DFT results

| Crystal | Space group | Functional | Compression modulus [GPa] |
|---|---|---|---|
| MgHfB4 | P6/mmm | r2SCAN meta-GGA | 189 |
| I-copper tungsten selenide | - | r²SCAN+rVV10 | 29 |
| Rh2ZnGe2 | P-3m1 | r2SCAN meta-GGA | 152 |
| IrPdSn2 | P-3m1 | r²SCAN+rVV10 | 143 |
| Ti2CrOs3 | P-3m1 | r2SCAN meta-GGA | 265 |
| RhIr3Si2 | P-4m2 | r2SCAN meta-GGA | 262 |
| KHTe2O6F2 | P1 | r²SCAN+rVV10 | 45 |
| CuRh2Se2S2 | F-43m | r2SCAN meta-GGA | 108 |
| Li3BiO4 | P42/mnm | r²SCAN+rVV10 | 95 |
| DyPaO4 | P4/mmm | r2SCAN meta-GGA | 215 |
| Ni2In2O7 | Fd-3m | r2SCAN meta-GGA | 228 |
| Ca2Pd3Ag14 | R-3m | r2SCAN meta-GGA | 91 |
| LaHfTaO6 | P212121 | r2SCAN meta-GGA | 172 |
| La2MgNiO6 | R-3 | r²SCAN+U | 168 |
| Hf8In4N5 | R-3m | r2SCAN meta-GGA | 159 |
| CoAlO3 | Pna21 | r2SCAN meta-GGA | 267 |
| LiCu3SiTe2Se2 | Pnma | r2SCAN meta-GGA | 41 |
| MgTi3C2N2 | I4/mmm | r2SCAN meta-GGA | 245 |
| UCo2Ge2 | I4/mmm | r2SCAN meta-GGA | 134 |
| MgMo3Se4 | P-1 | r2SCAN meta-GGA | 59 |
| CoZn | Pmma | DFT (PBEsol) | 166 |
| SrCaNCl | R3m | r²SCAN+rVV10 | 61 |
| TiMoCo2Si2 | Pmn21 | r2SCAN meta-GGA | 232 |
| GaAlSb2 | R3m | r²SCAN+rVV10 | 57 |
| lanthanum lutetium oxide | R3c | r2SCAN meta-GGA | 131 |
| Fe5Pd3 | C2/m | r2SCAN meta-GGA | 173 |
| W5ReSi | P4/nmm | r2SCAN meta-GGA | 312 |
| Ta3Mo3N4 | P4mm | r2SCAN meta-GGA | 331 |
| KTa3S6 | P-62m | r2SCAN meta-GGA | 43 |
| CuBe2AlTe4 | I-42m | r²SCAN+rVV10 | 60 |
| Na2Ho3Ir4Ge10 | P4/mbm | r2SCAN meta-GGA | 107 |
| Hf3Sn2C2 | P-3m1 | DFT (PBEsol) | 140 |